| Formula | Symmetry | Case | expt. | Functional | Remark | Result |
|---|---|---|---|---|---|---|
| VSn₃S₄Se₄ | P-3m1 | - | - | DFT (PBE) | - | density of states within about 0.4 eV of the Fermi level 0.251 states/eV per atom; spin polarisation near the Fermi level 67.75 %; largest spin moment on one atom 1.702 μB |
| titanium vanadium oxide (TiVO₄) | P-42₁m | biaxial ε_∥ = -3%, (100) plane | - | DFT (PBEsol) | - | density of states within about 0.4 eV of the Fermi level 0.389 states/eV per atom; spin polarisation near the Fermi level 76.29 %; largest spin moment on one atom 0.884 μB; mean in-plane stress, positive in tension -8.842 GPa |
| TaNbC2 | P-6 | +2.4% biaxial strain in the (0001) plane, other dimensions held | - | DFT (r2SCAN) | - | density of states within about 0.4 eV of the Fermi level 0.473 states/eV per atom; energy relative to the unstrained cell 21.53 meV/atom; mean in-plane stress, positive in tension 11.43 GPa |
| manganese iron selenide (MnFe₅Se₆) | P-3m1 | biaxial ε_∥ = +1.2%, (0001) plane | - | DFT (LDA) | - | density of states within about 0.4 eV of the Fermi level 1.116 states/eV per atom; spin polarisation near the Fermi level -4.72 %; largest spin moment on one atom 2.585 μB; mean in-plane stress, positive in tension 2.600 GPa |
| strontium lanthanum copper oxide (SrLaCuO₄) | Fmm2 | - | - | rSCAN | - | density of states within about 0.4 eV of the Fermi level 0.251 states/eV per atom |
| niobium molybdenum sulfide (NbMo₃S₈) | P-6m2 | biaxial ε_∥ = +3%, (0001) plane | - | DFT (LDA) | doubtful | density of states within about 0.4 eV of the Fermi level 0.201 states/eV per atom |
| tantalum niobium nitride (TaNb₆N₇) | R-3 | - | - | vdW-DF-cx | - | density of states within about 0.4 eV of the Fermi level 0.427 states/eV per atom |
| hafnium tantalum vanadium nitride (HfTaV₄N₆) | P3m1 | biaxial ε_∥ = -2.4%, (10-10) plane | - | DFT (LDA) | - | density of states within about 0.4 eV of the Fermi level 0.665 states/eV per atom; energy relative to the unstrained cell 17.95 meV/atom; mean in-plane stress, positive in tension -12.48 GPa |
| chromium hafnium zirconium nitride (Cr₃Hf₂ZrN₆) | Amm2 | under an applied pressure of 8 GPa | - | WC | - | density of states within about 0.4 eV of the Fermi level 0.306 states/eV per atom; spin polarisation near the Fermi level 2.27 %; largest spin moment on one atom 2.585 μB |
| NbSiC₂ | P3m1 | - | - | DFT (r2SCAN) | - | density of states within about 0.4 eV of the Fermi level 0.373 states/eV per atom |
| HFeO2 | Pnma | - | HFeO2 (goethite, Pnma): ordered moment = 3.8 μB (for Fe) | TPSS | - | density of states within about 0.4 eV of the Fermi level 0.351 states/eV per atom; spin polarisation near the Fermi level -94.01 %; largest spin moment on one atom 0.926 μB |
| NbPt₃S₆Se₂ | P2/m | under an applied pressure of 8 GPa | - | LDA (VWN) | doubtful | density of states within about 0.4 eV of the Fermi level 0.370 states/eV per atom |
| lead vanadium oxide (PbVO₄) | I4₁/amd | - | - | DFT (PBE) | doubtful | density of states within about 0.4 eV of the Fermi level 0.316 states/eV per atom |
| gold thallium manganese oxide (AuTlMn₃O₈) | Cm | - | - | vdW-DF-cx | - | density of states within about 0.4 eV of the Fermi level 0.248 states/eV per atom; spin polarisation near the Fermi level 9.94 %; largest spin moment on one atom 2.629 μB |
| tungsten titanium oxide (WTiO₄) | Pmmm | - | - | DFT (PBEsol) | - | density of states within about 0.4 eV of the Fermi level 0.451 states/eV per atom |
| TaHf₅CN₅ | P3m1 | - | - | DFT (PBE) | - | density of states within about 0.4 eV of the Fermi level 0.264 states/eV per atom |